When the reaction O-ZrCl(OH)2* + H2O → O-Zr(OH)3* + HCl (co-reactant's ligand exchange; following O-H* + ZrCl4 → O-ZrCl3* + HCl and then O-ZrCl3* + H2O → O-ZrCl2(OH)* + HCl and then O-ZrCl2(OH)* + H2O → O-ZrCl(OH)2* + HCl; the grafted Zr is bonded to one O and one OH of the surface) on SiO$_2$(101) (α-cristobalite, 4.9 single silanols/nm²) (1.63 nm² cell) is calculated with transition-state theory on rev-vdW-DF2//r2SCAN+rVV10 (remark: r2SCAN+rVV10 missed its lab check on barriers; the products lie above the transition state; the saddle may be that of another motion), the log10 of the number of barrier crossings per second per free site from the gas at 1 Torr and 100 °C is 2.5, the log10 of the number of barrier crossings per second per free site from the gas at 1 Torr and 200 °C is 2.6, the log10 of the number of barrier crossings per second per free site from the gas at 1 Torr and 300 °C is 2.7, the log10 of the number of barrier crossings per second per free site from the gas at 1 Torr and 400 °C is 2.8, the decadic logarithm of the unimolecular rate constant (s⁻¹) for reaction of the adsorbed complex at 100 °C is 4.3 and the decadic logarithm of the unimolecular rate constant (s⁻¹) for reaction of the adsorbed complex at 200 °C is 6.0.